PBEsol, with HSE06's band energies predicts that the silver zinc indium sulfide AgZn2InS4 (space group I-42m, #121) has a product of the electron mobility and the 3/2 power of the relative DOS effective mass of 40 cm2/V·s and an electron mobility μ_n parallel to c (tetragonal, trigonal or hexagonal symmetry) of 470 cm2/V·s.
r2SCAN, quasi-harmonic to first order gives Ni3In (space group P63/mmc) a direction-averaged linear expansion coefficient α_L(300 K) computed with the r2SCAN functional of 12.8 10⁻⁶/K, a mean linear CTE (300–1000 K, r2SCAN) of 13.3 10⁻⁶/K, a r2SCAN Grüneisen parameter γ at 300 K of 1.98 and a r2SCAN thermal pressure coefficient at 300 K of 6.20 MPa/K.
DFT-r2SCAN gives the scandium germanide Sc5Ge3 (space group P6_3/mcm, #193) a product λ⟨ω²⟩ of EPC constant and mean square phonon frequency in r2SCAN, with any SOC correction of 122 meV² and a logarithmic average phonon frequency ω_log of 20.1 meV.
r2SCAN+U predicts that Cr2SnTeO8 (space group Cmmm, #65) has a theoretical direct gap E_g^dir of 1.48 eV and a theoretical band-gap energy (incl. SOC) of 1.44 eV.
DFT-r2SCAN predicts that yttrium dodecaboride (YB12) (space group Fm-3m, #225) has a formation energy of -0.3 eV/atom.
DFT-r2SCAN predicts that the (114) intermetallic Mn2Fe3In3 surface (space group Immm, #71) has a surface energy of 1.0 J/m².
DFT-r2SCAN gives the (110) face of scandium bismuth sulfide Sc4BiS2 (space group Cmcm, #63) a work function of 3.5 eV.
perturbation theory (r2SCAN) predicts that Ba3TaP3O (space group Pnma) has a high-frequency dielectric constant ε_∞ used in the AMSET calculation of 6.3.
DFT-r2SCAN predicts that the copper zinc aluminum telluride CuZn2AlTe4 (space group I-4, #82) has a net spin moment of 0.0 μB per atom.
DFT-HSE06 predicts that the strontium cerium sulfide Sr3CeS7 (space group Imm2, #44) has a theoretical VBM–CBM gap of 2.0 eV.
r2SCAN+rVV10 predicts that Ag2CdGeTe4 (space group I-4, #82) has a r2SCAN-BTE phonon thermal conductivity at 300 K, maximised over all directions of 0.84 W/(m K).
DFT-HSE06 predicts that Bi3SbTe6 (space group P21/m) has a theoretical direct gap E_g^dir of 1.01 eV.
DFT-r2SCAN gives intermetallic HoPt4 (space group Imma, #74) a cell volume per atom of 17 A^3/atom.
DFT-r2SCAN predicts that RbAlSiO4 (space group Pna2_1, #33) has a mass density of 3.16 g/cm3, an energy relative to competing phases of -49 meV atom⁻¹ and an E_coh of 5.93 eV/atom. In the lab, RbAlSiO4 (Pna21) shows a density of 3.14 g/cm³.
r2SCAN+rVV10 predicts that Sr4GeI4 (space group C2/m) has a net spin moment of 0.0 μB per atom.
Boltzmann equation in r2SCAN+rVV10 gives Ag2HgGeTe4 (space group I-4, #82) a fraction of the phonon thermal conductivity carried by interband tunneling at 300 K (r2SCAN BTE) of 25.70 %, a κ_L anisotropy (max/min) at 300 K from the r²SCAN phonon BTE of 1.45, a lattice thermal conductivity along the least conductive direction at 300 K (BTE, r2SCAN) of 0.30 W/(m K), an average phonon linewidth-to-frequency ratio at 300 K from the Boltzmann transport equation with r2SCAN of 7.29 %, a BTE-calculated mean phonon thermal conductivity κ_ph at 300 K using the r²SCAN functional of 0.39 W/(m K) and an average κ_lat (r2SCAN+vdW, 300 K, grain size 20 nm) of 0.298 W/(m K).
Boltzmann equation in PET-MAD, on a structure that the potential relaxed and DFT didn't gives PbFCl-type barium bromide fluoride (temperature: 300, grain: 20) a mean phonon thermal conductivity κ_ph at 300 K and 20 nm grain size from the Boltzmann transport equation with a machine-learned interatomic potential of 1.36 W/(m K).
Boltzmann equation in the hybrid HSE06 predicts that the scandium silver sulfide Sc3AgS (space group Cmcm, #63) (temperature: 300) has a mean fractional phonon linewidth ⟨Γ/ω⟩ at T = 300 K from HSE06 of 1.3 % and a coherence fraction κ_C/κ_L at 300 K (HSE06, BTE) of 3.25 %.
BSE on r2SCAN predicts that sinoite (disilicon dinitride oxide) has an O K-edge linear dichroism of 3.56 Mb and an E_CBM − E_peak for the first O K-edge XANES peak (BSE) of 0.5 eV.
DFT-HSE06 gives the strontium tin bromide SrSnBr4 (space group C2/m, #12) a formation energy of -1.6 eV/atom.
MPB, on r2SCAN+rVV10 with the gap of HSE06 gives SrSiN2 (space group P2_1/c, #14) a lower wavelength bound of a waveguide's anomalous-dispersion regime of 607 nm.
DFT-r2SCAN predicts that Sc3Rh4Al (space group R-3m) has a ρ_ph(300 K) along the best-conducting direction (r2SCAN, SOC-corrected where applicable) of 10.85 uOhm cm.
r2SCAN+U predicts that the strontium iron palladium oxide Sr2FePdO6 (space group C2/m, #12) has a largest site-resolved magnetic moment of 3.77 μB, a saturation magnetisation μ_0M_s of 0.00 T, a Fermi-level spin polarization magnitude of 0.00 % and a magnetic energy difference ΔE = E_other − E_FM (lowest-energy other order) of -45 meV per magnetic atom.
DFT-r2SCAN gives Mg2Al2S5 (space group P-3m1) an elastic shear modulus of 21 GPa and an elastic modulus of 52 GPa.
DFT-r2SCAN predicts that the yttrium gallium oxide Y3GaO (space group Pnma, #62) has a formation energy of -1.6 eV/atom.
an independent-particle absorption spectrum (r2SCAN+U) predicts that cupromolybdite (Cu3Mo2O9) has a theoretical maximum solar cell efficiency for a film 100 nm thick of 10.1 %.
r2SCAN+rVV10 gives Cd4TeS3 (space group R3m, #160) a r2SCAN-BTE phonon thermal conductivity at 300 K, maximised over all directions of 4.26 W/(m K).
DFT-r2SCAN gives GaAlO3 (space group R32) a lattice contribution to the thermal conductivity along a at 300 K (Boltzmann transport, r2SCAN functional) of 14.28 W/(m K), a lattice contribution to the thermal conductivity along b at 300 K (Boltzmann transport, r2SCAN meta-GGA) of 14.28 W/(m K), a c-axis lattice thermal conductivity at 300 K from the Boltzmann transport equation with r2SCAN of 15.73 W/(m K), a r2SCAN BTE mean free path Λ_50 at 50% thermal conductivity accumulation at 300 K of 63.3 nm, an average LTC at 300 K excluding isotope scattering, from r2SCAN Boltzmann transport calculations of 14.87 W/(m K) and a four-phonon contribution to the total scattering rate of heat-carrying phonons at 300 K (BTE, r2SCAN) of 3.2 %.
r2SCAN+rVV10 predicts that the magnesium mercury cadmium telluride MgHg2CdTe4 (space group I-42m, #121) has a B_0 of 42 GPa.
Boltzmann equation in the hybrid HSE06 gives the barium samarium oxide BaSm2O4 (space group Pnma, #62) a coherence fraction κ_C/κ_L at 300 K (HSE06, BTE) of 12.00 %, an anisotropy factor κ_lat(max)/κ_lat(min) at T = 300 K from the BTE with the HSE06 hybrid functional of 2.52, a LTC in the most thermally resistive direction at 300 K from the phonon Boltzmann equation at the HSE06 level of 2.28 W/(m K), a mean relative phonon linewidth at 300 K (BTE, HSE06) of 3.20 %, a HSE06-BTE ⟨κ_l⟩ at 300 K of 3.53 W/(m K) and an average lattice thermal conductivity at 300 K for a grain size of 20 nm (HSE06) of 1.9 W/(m K).
r2SCAN+rVV10 predicts that SrPd4Al8 (space group I4/mmm) has a cell volume per atom of 16 A^3/atom.
DFT-r2SCAN predicts that the palladium telluride Pd3Te (space group I-4, #82) has a ⟨ε_2^inter⟩ (λ = 800–2500 nm) of 47.8, a mean absorption cross section per unit volume of a small sphere in water at wavelengths from 700 to 1350 nm of 5.3 μm² per μm³ and a mean absorption cross section per unit volume of a small sphere in water at wavelengths from 400 to 700 nm of 18.1 μm² per μm³.